crystal, system, theory, remark, result
amorphous gallium-zinc oxide (1:1 Ga:Zn), "Ga atom (bonded to 4 O; 3.73 Å from the defect) at interstitial H (charge -1; as H on metal; nearest metals Zn at 1.6 Å, Ga at 2.2 Å, Ga at 2.4 Å, Ga at 2.9 Å and Ga at 3.0 Å)", LAK on r2SCAN geometries, "such values missed their lab check; a learned potential made the glass; usually not the lowest form at this charge; the sign means little, as η is near 1", ⁷¹Ga QCC (C_Q) 13.9 MHz
amorphous InGaZnO4, "Ga atom (bonded to 4 O; 3.71 Å from the defect) at an O vacancy holding two H (charge +2; as one H on metal and a hydroxyl; the missing O was bonded to 2 Ga and 1 Zn; nearest metals Ga at 1.8 Å, Ga at 1.9 Å, Zn at 2.5 Å, Zn at 3.9 Å and Ga at 3.9 Å)", LAK on r2SCAN geometries, "such values missed their lab check; a learned potential made the glass; the sign means little, as η is near 1", ⁷¹Ga QCC (C_Q) 12.7 MHz
amorphous phase of In-Ga-Zn-O with 2:1:2 cation stoichiometry, "Ga atom (with a share of the trapped electrons; neighbours O at 1.86, 1.87 and 1.96 Å; nearest metal Zn at 2.47 Å; 4.33 Å from the defect) at an O vacancy holding one H (charge -1; as H on metal; the missing O was bonded to 2 In and 2 Zn; nearest metals Zn at 2.0 Å, In at 2.1 Å, In at 2.3 Å, Zn at 2.4 Å and Ga at 2.7 Å)", LAK on r2SCAN geometries, "such values missed their lab check; a learned potential made the glass; it may ionize in a larger cell; metals trap two of the electrons, and in HSE06 such forms are almost never as stable as charge +1", ⁷¹Ga QCC (C_Q) -28.4 MHz; EFG tensor asymmetry 0.68
amorphous Ga₂O₃ (a-Ga₂O₃), "Ga atom (bonded to 4 O; 3.37 Å from the defect) at an O vacancy holding one H (charge +1; as H on metal; the missing O was bonded to 3 Ga; nearest metals Ga at 1.8 Å, Ga at 2.0 Å, Ga at 2.9 Å, Ga at 3.0 Å and Ga at 3.4 Å)", DFT-r2SCAN, such values missed their lab check; a learned potential made the glass, ⁷¹Ga QCC (C_Q) -16.7 MHz; EFG tensor asymmetry 0.25
amorphous indium-gallium oxide (1:5 In:Ga), "Ga atom (bonded to 5 O; to 6 O without the defect; 2.49 Å from the defect) at an O vacancy (charge +2; the missing O was bonded to 1 In and 2 Ga; nearest metals Ga at 2.0 Å, In at 2.4 Å, Ga at 2.5 Å, Ga at 3.4 Å and Ga at 3.7 Å)", LAK on r2SCAN geometries, such values missed their lab check; a learned potential made the glass; the structure isn't a minimum in HSE06; includes a lasting rearrangement of the glass, ⁷¹Ga QCC (C_Q) 24.4 MHz
amorphous phase of In-Ga-Zn-O with 1:3:2 cation stoichiometry, "Ga atom (bonded to 4 O; 3.58 Å from the defect) at interstitial H (charge +1; as a hydroxyl; nearest metals Zn at 2.5 Å, In at 2.7 Å, Zn at 2.8 Å, Ga at 3.0 Å and Zn at 3.0 Å)", DFT-r2SCAN, such values missed their lab check; a learned potential made the glass, ⁷¹Ga QCC (C_Q) 8.5 MHz; EFG tensor asymmetry 0.64
amorphous gallium-zinc oxide (2:1 Ga:Zn), "Ga atom (bonded to 4 O; 3.52 Å from the defect) at interstitial H (charge +1; as a hydroxyl; nearest metals Ga at 2.4 Å, Zn at 2.5 Å, Ga at 2.7 Å, Ga at 2.8 Å and Zn at 2.8 Å)", DFT-r2SCAN, such values missed their lab check; a learned potential made the glass, ⁷¹Ga QCC (C_Q) 22.4 MHz; EFG tensor asymmetry 0.66
amorphous Ga-Zn oxide (Ga:Zn = 1:2), "Ga atom (bonded to 4 O; 2.05 Å from the defect) at an O vacancy (charge +2; the missing O was bonded to 2 Ga and 2 Zn; nearest metals Ga at 2.1 Å, Zn at 2.4 Å, Zn at 2.8 Å, Ga at 3.0 Å and Zn at 3.4 Å)", LAK on r2SCAN geometries, such values missed their lab check; a learned potential made the glass; includes a lasting rearrangement of the glass, ⁷¹Ga QCC (C_Q) 15.8 MHz
amorphous phase of In-Ga-Zn-O with 2:1:1 cation stoichiometry, "Ga atom (bonded to 4 O at 1.85 to 2.00 Å), defect-free, quenched sample 6", HSE06 on r2SCAN geometries, such values missed their lab check; a learned potential made the glass, ⁷¹Ga QCC (C_Q) 22.3 MHz
amorphous In-Ga-Zn oxide (In:Ga:Zn = 1:2:1), "Ga atom (bonded to 4 O; 3.72 Å from the defect) (the higher in coupling of 2 such) at an O vacancy (charge 0; the missing O was bonded to 3 In and 1 Ga; nearest metals In at 1.3 Å, Ga at 2.0 Å, In at 2.4 Å, In at 2.5 Å and Zn at 3.1 Å)", HSE06 on r2SCAN geometries, such values missed their lab check; a learned potential made the glass, ⁷¹Ga QCC (C_Q) 20.5 MHz
amorphous Ga-Zn oxide (Ga:Zn = 5:1), "Ga atom (bonded to 5 O; 3.77 Å from the defect) at interstitial H (charge -1; as H on metal; nearest metals Ga at 1.5 Å, Ga at 2.0 Å, Ga at 3.2 Å, Zn at 3.3 Å and Ga at 3.6 Å)", DFT-r2SCAN, "such values missed their lab check; a learned potential made the glass; usually not the lowest form at this charge; includes a lasting rearrangement of the glass; the sign means little, as η is near 1", ⁷¹Ga QCC (C_Q) 12.2 MHz; EFG tensor asymmetry 0.91
amorphous phase of In-Ga-Zn-O with 3:1:2 cation stoichiometry, "Ga atom (bonded to 4 O; 3.89 Å from the defect) (the higher in coupling of 2 such) at an O vacancy holding two H (charge 0; as two H on metals; the missing O was bonded to 4 In; nearest metals In at 1.9 Å, In at 2.2 Å, In at 2.4 Å, In at 2.4 Å and Ga at 3.4 Å)", LAK on r2SCAN geometries, such values missed their lab check; a learned potential made the glass, ⁷¹Ga QCC (C_Q) 21.0 MHz
amorphous indium-gallium oxide (1:1 In:Ga), "Ga atom (bonded to 4 O at 1.83 to 1.88 Å), defect-free, quenched sample 2", r2SCAN with semicore states, such values missed their lab check; a learned potential made the glass, ⁷¹Ga QCC (C_Q) 15.3 MHz
amorphous phase of In-Ga-Zn-O with 2:2:1 cation stoichiometry, "Ga atom (bonded to 4 O at 1.79 to 1.88 Å), defect-free, quenched sample 1", LAK on r2SCAN geometries, such values missed their lab check; a learned potential made the glass, ⁷¹Ga QCC (C_Q) -24.0 MHz
amorphous phase of In-Ga-Zn-O with 4:1:1 cation stoichiometry, "Ga atom (bonded to 4 O at 1.81 to 1.89 Å), defect-free, quenched sample 2", LAK on r2SCAN geometries, such values missed their lab check; a learned potential made the glass, ⁷¹Ga QCC (C_Q) -12.9 MHz
amorphous phase of In-Ga-Zn-O with 1:1:2 cation stoichiometry, "Ga atom (bonded to 4 O; 3.17 Å from the defect) at an O vacancy holding one H (charge -1; as H on metal; the missing O was bonded to 2 Ga and 1 Zn; nearest metals In at 1.8 Å, Zn at 2.1 Å, Ga at 2.7 Å, In at 3.0 Å and Ga at 3.1 Å)", DFT-r2SCAN, "such values missed their lab check; a learned potential made the glass; it may ionize in a larger cell; metals trap two of the electrons, and in HSE06 such forms are almost never as stable as charge +1", ⁷¹Ga QCC (C_Q) -12.2 MHz; EFG tensor asymmetry 0.25